HSE06 predicts that H in an interstitial position (H_i) in rutile MgF2 has a most positive stable charge state of 1 e and a lowest thermodynamically stable charge state of -1 e. HSE06 gives Na on In's site in ZnInGaO4 (R3m) (remark: a further charge may be stable) a most positive stable charge state of 0.00 e and a lowest thermodynamically stable charge state of -2 e. HSE06 predicts that substitutional Hf on the Zr site (HfZr) in tetragonal ZrO2 (remark: the carriers may be the host's own; a charge may not be stable) has a most positive stable charge state of 2 e. HSE06 gives substitutional Mg on the Ga site (MgGa) in beta-Ga2O3 (C2/m, monoclinic) (on the 4i site with 6 O neighbours at a mean 2.00 Å) (remark: a lower state may be missing; the carriers may be the host's own; a charge may not be stable; a further charge may be stable; not checked against measurements) a most positive stable charge state of 1 e. r2SCAN with HSE06 band edges gives Li in an interstitial position (Li_i) in 3C-SiC (remark: a lower state may be missing) a most positive stable charge state of 1 e and a lowest thermodynamically stable charge state of 0.00 e. r2SCAN with HSE06 band edges predicts that substitutional Sb on the Si site (SbSi) in zinc-blende GeSi (F-43m, cubic) (remark: a further charge may be stable; this method missed its lab check) has a most positive stable charge state of 1 e and a lowest thermodynamically stable charge state of 0.00 e. r2SCAN with HSE06 band edges gives W on Ti's site in anatase TiO2 (I41/amd) (remark: a further charge may be stable) a most positive stable charge state of 2 e and a lowest thermodynamically stable charge state of 1 e. HSE06 gives Zn in an interstitial position (Zn_i) in 2H-MoS2 (remark: a further charge may be stable; a lower state may be missing; this method missed its lab check) a most positive stable charge state of 2 e and a lowest thermodynamically stable charge state of 0.00 e. r2SCAN+rVV10 with HSE06 band edges gives substitutional Ti on the In site (TiIn) in zinc-blende InP (F-43m, cubic) (remark: this method missed its lab check) a most positive stable charge state of 1 e and a lowest thermodynamically stable charge state of 0.00 e. DD-RSH-CAM gives Fe in an interstitial position (Fe_i) in wurtzite GaN (P63mc, hexagonal) (remark: a lower state may be missing; a further charge may be stable; this method missed its lab check) a most positive stable charge state of 3 e and a lowest thermodynamically stable charge state of 0.00 e. HSE06 gives substitutional La on the Ge site (LaGe) in alpha-GeSe (Pnma, orthorhombic) (remark: a further charge may be stable; this method missed its lab check) a most positive stable charge state of 1 e and a lowest thermodynamically stable charge state of 0.00 e. r2SCAN with HSE06 band edges gives interstitial Ag in GeSi3 (P-4m2) (an ordered alloy) (remark: a lower state may be missing; this method missed its lab check) a most positive stable charge state of 1 e and a lowest thermodynamically stable charge state of 0.00 e.